Task: estimate the DFT (r2SCAN) result for Sc2Ni (C2/m).
Answer: density of electronic states at εF 0.73 per eV per atom

Q: What does DFT (r2SCAN) give for Fe5RhAl6 (Cmmm)?
A: The density of electronic states at εF is 0.28 per eV per atom.

Task: estimate the DFT (r2SCAN) result for MgPtAl4 (Cmcm).
Answer: density of electronic states at εF 0.28 per eV per atom

Task: estimate the DFT (r2SCAN) result for Zr2CoGe (Pmn21).
Answer: density of electronic states at εF 0.86 per eV per atom

Q: What does DFT (r2SCAN) give for HfNb3 (Immm)?
A: The density of electronic states at εF is 1.42 per eV per atom.

Task: estimate the DFT (r2SCAN) result for Y4PtZn (F-43m).
Answer: density of electronic states at εF 0.80 per eV per atom

Task: estimate the DFT (r2SCAN) result for NdMn6Sn6 (Immm).
Answer: density of electronic states at εF 0.60 per eV per atom

Q: What does r²SCAN+rVV10 give for rock-salt LuTe (Fm-3m)?
A: The density of electronic states at εF is 0.53 per eV per atom.

Q: What does DFT (r2SCAN) give for Co2Ni3 (I4/mmm)?
A: The density of electronic states at εF is 0.73 per eV per atom.

Task: estimate the DFT (r2SCAN) result for SrNiGa3 (Cmcm).
Answer: density of electronic states at εF 0.31 per eV per atom

Q: What does DFT (r2SCAN) give for Cu3MgTe4 (P-43m)?
A: The density of electronic states at εF is 0.60 per eV per atom.

Task: estimate the DFT (r2SCAN) result for NaCuCrS3 (P21/m).
Answer: density of electronic states at εF 0.32 per eV per atom